We ran r2SCAN+SOC on a neutral Ge-site vacancy (next to 5 Ge and 5 Mo) in TaMo<sub>3</sub>Ge<sub>7</sub>Si (Pm, #6) (24-atom simulation cell) and found that its average DOS within approximately ±0.4 eV of the Fermi level is 0.441 states/eV per atom.

When neutral Ni on the Rh site in Ba<sub>2</sub>RhNi (R3m, #160) (28-atom simulation cell) is calculated with DFT-PBEsol, the average DOS within approximately ±0.4 eV of the Fermi level is 0.858 states/eV per atom, the electron spin polarization in an energy window around E<sub>F</sub> is 0.16 %, the total magnetic moment per cell is 3.421 μ_B and the max. atomic spin moment m<sub>s</sub> is 0.074 μ_B.

We ran DFT-HSE06 on a PdAu<sub>8</sub>(110) slab (I4/mmm, #139) (thickness t = 12.2 Å) and found that its work function is 5.05 eV.

When Sb on the Se site (site 6 of 6) in HfZrPtSe<sub>6</sub> (P3m1, #156) (substituted fraction x = 1/24) is calculated with r2SCAN+rVV10, the lattice parameter a is 3.766 Å, the cell length c is 17.67 Å, the average bond length at the dopant site (3 nearest neighbors) is 2.620 Å and the ΔV<sub>atom</sub>/V<sub>atom</sub> is 0.025 %.

We ran DFT-HSE06 on La<sub>5</sub>Ga<sub>2</sub> (Ibam, #72) and found that its average DOS within approximately ±0.4 eV of the Fermi level is 0.844 states/eV per atom.

When Ca<sub>2</sub>NiC<sub>2</sub> (P-3m1, #164) is calculated with DFT-r2SCAN, the volume per atom is 17.1 Å3/atom.

When a CdZn<sub>2</sub>Se<sub>3</sub>(11-20) slab (P3m1, #156) (thickness t = 4.1 Å) is calculated with DFT-r2SCAN, the γ<sub>surf</sub> is 0.30 J/m2.

When Ru at a substitutional site in hexagonal-diamond Ge (P6<sub>3</sub>/mmc, #194) (substituted fraction x = 1/48) is calculated with DFT-PBEsol, the ΔE<sub>sub</sub> is 1.35 eV.

We ran r2SCAN+SOC on Y substituting for Sr in Sr2CaPd4In3 (C222) (1 in 6) and found that its average DOS within approximately ±0.4 eV of the Fermi level is 0.544 states/eV per atom.

When the (010) surface plane of bowieite (Rh<sub>2</sub>S<sub>3</sub>) (thickness t = 11.9 Å) is calculated with DFT-r2SCAN, the γ<sub>surf</sub> is 1.24 J/m2.

When the (110) surface of ZrTa3Ga2 (Fmm2) (6.7 Å film) is calculated with DFT-HSE06, the average DOS within approximately ±0.2 eV of the Fermi level is 0.613 states/eV per atom.

When Ag on the Rh site in Sc<sub>3</sub>Rh<sub>2</sub>In<sub>3</sub> (P-62m, #189) (substituted fraction x = 1/6) is calculated with DFT-HSE06 (remark: doubtful), the ΔE<sub>sub</sub> is 1.36 eV.

We ran DFT-PBEsol on neutral Pb on the Se site in PbSn<sub>2</sub>S<sub>2</sub>Se (P2<sub>1</sub>, #4) (24-atom supercell, elemental reference states) (remark: doubtful) and found that its formation energy E<sub>f</sub> is 2.45 eV.

We ran DFT-r2SCAN on RbSeS<sub>2</sub> (P1, #1) (remark: doubtful: it relaxed to a cell whose proportions differ from the given one's by over 8%) and found that its static k value is 8.9.

We ran DFT-HSE06 on Au<sub>2</sub>Ag<sub>3</sub> (I4/mmm, #139) and found that its average DOS within approximately ±0.4 eV of the Fermi level is 0.214 states/eV per atom.

We ran DFT-PBEsol on ordered In<sub>0.5</sub>Al<sub>0.5</sub>Se (Cc, #9) and found that its lattice parameter a is 9.688 Å, its length of lattice vector b is 8.696 Å and its cell length c is 6.432 Å.

In experiments on HgSe (F-43m), the ionisation energy is 5.8 eV (photoelectric threshold). We ran DFT-r2SCAN on a HgSe(100) slab (Pmmn, #59) (thickness t = 8.7 Å) and found that its ionisation energy is 5.67 eV.

We ran DFT-HSE06 on a neutral N-site vacancy (site 3 of 5) in ordered Hf<sub>0.6</sub>Zr<sub>0.4</sub>N (Cm, #8) (30-atom simulation cell) and found that its average DOS within approximately ±0.4 eV of the Fermi level is 0.264 states/eV per atom.

When a neutral Li interstitial defect in Cd<sub>2</sub>HfSnO<sub>6</sub> (R3, #146) (30-atom supercell, elemental reference states) is calculated with DFT-PBEsol, the formation energy E<sub>f</sub> is 0.33 eV.

We ran HISS on a sheet of InGeS3 and found that its calculated maximum gap around the Fermi energy is 2.007 eV and its calculated electronic gap between occupied and empty levels is 2.007 eV.

When Ba<sub>6</sub>Sr<sub>8</sub>Ni (R-3, #148) is calculated with DFT-PBEsol, the bulk modulus is 12 GPa.

When ordered W<sub>0.6</sub>Mo<sub>0.4</sub>Ge<sub>0.2</sub>Si<sub>1.8</sub> (Fmm2, #42) is calculated with BEEF-vdW, the average DOS within approximately ±0.4 eV of the Fermi level is 0.134 states/eV per atom.

When a Ta<sub>3</sub>W<sub>2</sub>Mo(010) slab (Cmmm, #65) (thickness t = 13.6 Å) is calculated with r2SCAN+SOC, the average DOS within approximately ±0.2 eV of the Fermi level is 0.805 states/eV per atom.

We ran DFT-PBEsol on In<sub>2</sub>Al<sub>4</sub>P<sub>5</sub>As (P3m1, #156) and found that its elastic stiffness constant C<sub>13</sub> is 41.13 GPa, its elastic stiffness constant C<sub>33</sub> is 156.2 GPa, its elastic stiffness constant C<sub>44</sub> is 31.28 GPa, its ν<sub>VRH</sub> is 0.287 and its Vickers hardness (empirical model) is 5.791 GPa.